First-principles data

hexagonal SrZn3Cu2 (P6/mmm, no. 191) | PBEsol | density: 6.767 g/cm³ | mean distance to the nearest neighbour: 2.638 Å | lattice constant a: 5.371 Å | lattice constant c: 4.036 Å | mean distance from Cu to its 6 nearest neighbours: 2.545 Å | mean distance from Zn to its 6 nearest neighbours: 2.592 Å
trigonal PbSbAsO6 (P312, no. 149) | PBE | density: 6.472 g/cm³ | mean distance to the nearest neighbour: 1.977 Å | lattice constant a: 5.186 Å | lattice constant c: 5.505 Å | mean distance from As to its 6 nearest neighbours: 1.884 Å | mean distance from Sb to its 6 nearest neighbours: 2.017 Å
tetragonal PdPtS2 (I4_122, no. 98) | r2SCAN | density: 8.094 g/cm³ | mean distance to the nearest neighbour: 2.324 Å | lattice constant a: 4.942 Å | lattice constant c: 12.29 Å | mean distance from Pt to its 4 nearest neighbours: 2.322 Å | mean distance from Pd to its 4 nearest neighbours: 2.330 Å
WMoS2O2 (Cmmm) | r2SCAN | density: 7.232 g/cm³ | mean distance to the nearest neighbour: 2.140 Å | lattice constant a: 6.844 Å | lattice constant b: 8.372 Å | lattice constant c: 3.013 Å | mean distance from O to its 3 nearest neighbours: 2.043 Å